First-principles data

Within r²SCAN, LaMgPt$_{2}$Si$_{2}$ (space group P$\bar{3}$m1, no. 164) is found to have a NN Pt–Si separation of 2.46 Å, a NN Mg–Pt separation of 2.80 Å and a NN La–Si separation of 3.28 Å.
Within r2SCAN+rVV10, C20H20AsF6O4S12 (space group P-1) is found to have an absorption cross section per unit volume of a small sphere in water from 400 to 700 nm of 3.1 μm²/μm³ and an absorption cross section per unit volume of a small sphere in water from 700 to 1350 nm of 1.0 μm²/μm³.
C12H12Cl4N2Pt (space group P-1) was studied in r2SCAN with spin–orbit coupling, where its r²SCAN bandgap including SOC equals 0.80 eV.
Mo$_{3}$V$_{3}$W$_{2}$ (space group Immm, no. 71) was studied in r²SCAN, where its ħω_p equals 6.76 eV, its square root of the mean-square Fermi velocity equals 7.05 ×10⁵ m/s, its resistivity–mean free path product (ρλ) equals 8.06 ×10⁻¹⁶ Ω m², its minimum unscreened plasma frequency equals 5.87 eV, its largest principal value of ω$_{p}$ equals 7.21 eV and its product of resistivity and electron mean free path along the most favourable axis equals 7.12 ×10⁻¹⁶ Ω m².
Within r²SCAN, CuLa$_{2}$O$_{6}$Ru (space group C2/m, no. 12) is found to have a mass density of 7.15 g cm⁻³.
YSc3Ru2 (space group P4/mmm) was studied in r²SCAN, where its partial DOS of Y 4d states at E$_{F}$ per eV and Y atom equals 1.55, its partial DOS of Sc 3d states at E$_{F}$ per eV and Sc atom equals 0.49 and its partial DOS of Ru 4d states at E$_{F}$ per eV and Ru atom equals 0.26.
Within r2SCAN+rVV10, NaClF6 (space group C2/m) is found to have a m$_{h}$* at 20° from [101] of 1.6 mₑ, a m$_{h}$* along b of 2.3 mₑ and a m$_{h}$* at 11° from [10$\bar{1}$] of 15 mₑ.
ScSi (space group Cmcm, no. 63) was studied in r²SCAN, where its R at λ = 450 nm equals 45 %, its R at λ = 550 nm equals 44 %, its R at λ = 633 nm equals 42 % and its R at λ = 650 nm equals 42 %.
F$_{12}$GeTe$_{2}$ (space group Pnnm, no. 58) was studied in r²SCAN, where its number of 4s electrons per germanium atom in filled states equals 0.5, its band center ε_4s − E$_{VBM}$ of occupied Ge states equals -7.16 eV, its number of 4p electrons per germanium atom in filled states equals 0.7, its band center ε_4p − E$_{VBM}$ of occupied Ge states equals -4.14 eV, its number of 5s electrons per tellurium atom in filled states equals 1.6 and its band center ε_5s − E$_{VBM}$ of occupied Te states equals -6.91 eV.
FeSbSc$_{4}$ (space group C2/c, no. 15) was studied in r²SCAN, where its magnetic moment per atom equals 0.14 μB per atom.
Within r²SCAN, AgNZr$_{2}$ (space group Cmcm, no. 63) (remark: metallic, and in good metals electrons carry most of the heat) is found to have a ratio of bulk to shear moduli (K/G) of 2.11, a longitudinal wave speed c$_{L}$ of 5.52 km s⁻¹, a sound velocity v$_{T}$ (shear mode) of 2.97 km s⁻¹, an average sound speed v$_{avg}$ of 3.32 km s⁻¹, a T$_{D}$ of 390 K and a κ$_{L}$,min of 0.99 W/(m·K).
Within HSE06, Ba$_{2}$MnO$_{6}$Ta (space group Pnma, no. 62) is found to have a max abs(m) in Mn atomic spheres of 3.36 μ_B.
PaCu4Al2 (space group I4/mmm) was studied in r²SCAN, where its mean atoms-in-molecules (AIM) basin volume for Pa equals 20.1 Å³, its mean atoms-in-molecules (AIM) basin volume for Cu equals 15.8 Å³ and its mean atoms-in-molecules (AIM) basin volume for Al equals 9.9 Å³.
ZrMnGe2 (space group P4/nmm) was studied in r²SCAN, where its V$_{zz}$(Zr) equals -2.21 ×10²¹ V/m², its asymmetry parameter of the electric field gradient at Zr equals 0.00, its Zr NQCC (absolute value) equals 9.41 MHz, its highest-frequency Zr NQR line equals 2.82 MHz, its V$_{zz}$(Mn) equals 2.10 ×10²¹ V/m² and its asymmetry parameter of the electric field gradient at Mn equals 0.00.
O$_{3}$PbZr (space group Imma, no. 74) was studied in HSE06, where its computed bandgap equals 3.13 eV.
Br$_{4}$C$_{6}$O$_{2}$Rb (space group P2$_{1}$2$_{1}$2$_{1}$, no. 19) was studied in r²SCAN, where its Bader partial charge averaged over Rb sites equals 0.90 e, its Bader partial charge averaged over C sites equals 0.28 e, its Bader partial charge averaged over O sites equals -1.22 e and its Bader partial charge averaged over Br sites equals -0.04 e.